Simulation summary

Compound & Symmetry & System & Theory & Result \\
\hline
zinc-blende SiC & - & molybdenum interstitial & DD-RSH-CAM & d$_{NN}$(Mo–C) at q = +4 1.79 Å; d$_{NN}$(Mo–C) at q = +3 1.90 Å; d$_{NN}$(Mo–C) at q = +2 2.00 Å; d$_{NN}$(Mo–Si) at q = +1 2.15 Å; d$_{NN}$(Mo–Si) at q = 0 2.12 Å \\
cubic C & Fd$\bar{3}$m, No. 227 & molybdenum interstitial & HSE & d$_{NN}$(Mo–C) at q = +1 1.82 Å; d$_{NN}$(Mo–C) at q = 0 1.73 Å; d$_{NN}$(Mo–C) at q = -1 1.73 Å \\